First-principles data

r2SCAN gives V_O + H near the interface of a-HfO2 on a-SiO2 (5.5 Å deep in a-SiO2, measured from interface 1) (remark: one site in one model; a metastable level in HSE06; the passivant doesn't stay bonded at the defect; the same calculation in HSE06 missed its lab check) a +3/+2 trap level above the valence band edge of amorphous HfO2 of 1.44 eV.
TASK predicts that near-interfacial O_i defect in an a-HfO2/a-Al2O3 stack (distance to interface 2 = 4.4 Å, in a-HfO2, local coordination 1 Hf + 2 O at q = +2, 3 Hf at q = -2) (remark: one site in one model; one charge is only metastable; the glass itself may hold the carrier; not converged with the cell's size; the same calculation in HSE06 missed its lab check) has a -1/-2 trap level above the valence band edge of amorphous HfO2 of -0.01 eV.